First-principles data

amorphous SiO2 with 4.1 OH per nm², tetrakis(dimethylamido)hafnium adsorbed on a full inhibitor layer of 2,2,6,6-tetramethyl-3,5-heptanedione (enol) (bound by Hthd + OH* → C11H19O2* + H2O; 1.4 per nm²), less one molecule per cell,, 1.45 nm² cell by HSE06-D3(BJ)//r2SCAN+rVV10 (remark: not checked against measurements; one patch of a glass that a learned potential made; the slab has a lower form) → adsorption energy for molecular (undissociated) adsorption, negative if favorable -1.16 eV